{"formula": "WMo2N", "sg": "C2/m", "xc": "PET-MAD, harmonic, on a structure that the potential relaxed and DFT didn't", "lowest Γ-point optical phonon frequency from a machine-learned potential (negative if imaginary) [1/cm]": 15, "highest Γ-point phonon frequency without LO-TO splitting (machine-learning potential) [1/cm]": 584, "lowest phonon frequency at cell-doubling wavevectors from a machine-learning potential (negative if imaginary) [1/cm]": -243, "MLIP minimum phonon frequency ω_min (negative if imaginary, otherwise 0) [1/cm]": -243, "maximum phonon frequency (machine-learning potential) [1/cm]": 646}
{"formula": "ErYO2(SeO4)", "sg": "I41/a", "xc": "PET-OMat, harmonic, on a structure that the potential relaxed and DFT didn't", "lowest Γ-point optical phonon frequency from a machine-learned potential (negative if imaginary) [1/cm]": 44, "highest Γ-point phonon frequency without LO-TO splitting (machine-learning potential) [1/cm]": 852, "lowest phonon frequency at cell-doubling wavevectors from a machine-learning potential (negative if imaginary) [1/cm]": 27, "MLIP minimum phonon frequency ω_min (negative if imaginary, otherwise 0) [1/cm]": 0, "maximum phonon frequency (machine-learning potential) [1/cm]": 852, "MLIP-predicted mean phonon wavenumber [1/cm]": 352}
{"formula": "InGe3N5", "sg": "#6", "xc": "PET-MAD, harmonic, on a structure that the potential relaxed and DFT didn't", "lowest Γ-point optical phonon frequency from a machine-learned potential (negative if imaginary) [1/cm]": 67, "highest Γ-point phonon frequency without LO-TO splitting (machine-learning potential) [1/cm]": 931, "lowest phonon frequency at cell-doubling wavevectors from a machine-learning potential (negative if imaginary) [1/cm]": 36, "MLIP minimum phonon frequency ω_min (negative if imaginary, otherwise 0) [1/cm]": 0, "maximum phonon frequency (machine-learning potential) [1/cm]": 932, "MLIP-predicted mean phonon wavenumber [1/cm]": 436}
{"formula": "Ca4SrSi2", "sg": "#139", "xc": "PET-OMat, harmonic, on a structure that the potential relaxed and DFT didn't", "lowest Γ-point optical phonon frequency from a machine-learned potential (negative if imaginary) [1/cm]": 8, "highest Γ-point phonon frequency without LO-TO splitting (machine-learning potential) [1/cm]": 271, "lowest phonon frequency at cell-doubling wavevectors from a machine-learning potential (negative if imaginary) [1/cm]": -39, "MLIP minimum phonon frequency ω_min (negative if imaginary, otherwise 0) [1/cm]": -39, "maximum phonon frequency (machine-learning potential) [1/cm]": 271}
{"formula": "NiSi2O5", "sg": "#60", "xc": "PET-OMat, harmonic, on a structure that the potential relaxed and DFT didn't", "lowest Γ-point optical phonon frequency from a machine-learned potential (negative if imaginary) [1/cm]": 85, "highest Γ-point phonon frequency without LO-TO splitting (machine-learning potential) [1/cm]": 1108, "lowest phonon frequency at cell-doubling wavevectors from a machine-learning potential (negative if imaginary) [1/cm]": 44, "MLIP minimum phonon frequency ω_min (negative if imaginary, otherwise 0) [1/cm]": 0, "maximum phonon frequency (machine-learning potential) [1/cm]": 1179, "MLIP-predicted mean phonon wavenumber [1/cm]": 487}
{"formula": "FeLa2S4", "sg": "#119", "xc": "PET-OMat, harmonic, on a structure that the potential relaxed and DFT didn't", "lowest Γ-point optical phonon frequency from a machine-learned potential (negative if imaginary) [1/cm]": 61, "highest Γ-point phonon frequency without LO-TO splitting (machine-learning potential) [1/cm]": 296, "lowest phonon frequency at cell-doubling wavevectors from a machine-learning potential (negative if imaginary) [1/cm]": 33, "MLIP minimum phonon frequency ω_min (negative if imaginary, otherwise 0) [1/cm]": 0, "maximum phonon frequency (machine-learning potential) [1/cm]": 296, "MLIP-predicted mean phonon wavenumber [1/cm]": 175}
{"formula": "Ir2Au3", "sg": "Pmmn", "xc": "PET-MAD, harmonic, on a structure that the potential relaxed and DFT didn't", "lowest Γ-point optical phonon frequency from a machine-learned potential (negative if imaginary) [1/cm]": 3, "highest Γ-point phonon frequency without LO-TO splitting (machine-learning potential) [1/cm]": 175, "lowest phonon frequency at cell-doubling wavevectors from a machine-learning potential (negative if imaginary) [1/cm]": 1, "MLIP minimum phonon frequency ω_min (negative if imaginary, otherwise 0) [1/cm]": 0, "maximum phonon frequency (machine-learning potential) [1/cm]": 199, "MLIP-predicted mean phonon wavenumber [1/cm]": 103}
{"formula": "BaAu2NbS4", "sg": "Cm", "xc": "PET-OMat, harmonic, on a structure that the potential relaxed and DFT didn't", "lowest Γ-point optical phonon frequency from a machine-learned potential (negative if imaginary) [1/cm]": 7, "highest Γ-point phonon frequency without LO-TO splitting (machine-learning potential) [1/cm]": 407, "lowest phonon frequency at cell-doubling wavevectors from a machine-learning potential (negative if imaginary) [1/cm]": 4, "MLIP minimum phonon frequency ω_min (negative if imaginary, otherwise 0) [1/cm]": 0, "maximum phonon frequency (machine-learning potential) [1/cm]": 407, "MLIP-predicted mean phonon wavenumber [1/cm]": 179}
{"formula": "ZrMnPbO5", "sg": "#148", "xc": "PET-OMat, harmonic, on a structure that the potential relaxed and DFT didn't", "lowest Γ-point optical phonon frequency from a machine-learned potential (negative if imaginary) [1/cm]": 37, "highest Γ-point phonon frequency without LO-TO splitting (machine-learning potential) [1/cm]": 784, "lowest phonon frequency at cell-doubling wavevectors from a machine-learning potential (negative if imaginary) [1/cm]": 23, "MLIP minimum phonon frequency ω_min (negative if imaginary, otherwise 0) [1/cm]": 0, "maximum phonon frequency (machine-learning potential) [1/cm]": 784, "MLIP-predicted mean phonon wavenumber [1/cm]": 313}
{"formula": "Ga2BeTe2", "sg": "#156", "xc": "PET-MAD, harmonic, on a structure that the potential relaxed and DFT didn't", "lowest Γ-point optical phonon frequency from a machine-learned potential (negative if imaginary) [1/cm]": -19, "highest Γ-point phonon frequency without LO-TO splitting (machine-learning potential) [1/cm]": 496, "lowest phonon frequency at cell-doubling wavevectors from a machine-learning potential (negative if imaginary) [1/cm]": -19, "MLIP minimum phonon frequency ω_min (negative if imaginary, otherwise 0) [1/cm]": -19, "maximum phonon frequency (machine-learning potential) [1/cm]": 505}
{"formula": "Cu2Ca2Te3", "sg": "#12", "xc": "PET-MAD, harmonic, on a structure that the potential relaxed and DFT didn't", "lowest Γ-point optical phonon frequency from a machine-learned potential (negative if imaginary) [1/cm]": 5, "lowest phonon frequency at cell-doubling wavevectors from a machine-learning potential (negative if imaginary) [1/cm]": -27, "MLIP minimum phonon frequency ω_min (negative if imaginary, otherwise 0) [1/cm]": -27, "maximum phonon frequency (machine-learning potential) [1/cm]": 244}
{"formula": "Sc3CuO6", "sg": "#74", "xc": "PET-MAD, harmonic, on a structure that the potential relaxed and DFT didn't", "lowest Γ-point optical phonon frequency from a machine-learned potential (negative if imaginary) [1/cm]": 120, "highest Γ-point phonon frequency without LO-TO splitting (machine-learning potential) [1/cm]": 711, "lowest phonon frequency at cell-doubling wavevectors from a machine-learning potential (negative if imaginary) [1/cm]": 58, "MLIP minimum phonon frequency ω_min (negative if imaginary, otherwise 0) [1/cm]": 0, "maximum phonon frequency (machine-learning potential) [1/cm]": 759, "MLIP-predicted mean phonon wavenumber [1/cm]": 370}